Simulation summary

In-Ga-O in the amorphous phase (In:Ga at. ratio 1:5), Ga atom (bonded to 4 O; 3.18 Å from the defect) at an O vacancy (charge 0; the missing O was bonded to 3 Ga; nearest metals Ga at 1.5 Å, Ga at 1.8 Å, Ga at 2.1 Å, Ga at 3.2 Å and Ga at 3.5 Å) / r²SCAN (remark: not checked against measurements; a learned potential made the glass; with the core hole its sign may differ) / initial-state Ga 1s binding-energy shift (relative to its element's mean in the defect-free film) 0.19 eV / initial-state Ga 1s binding-energy shift (relative to the same atom without the defect) -0.07 eV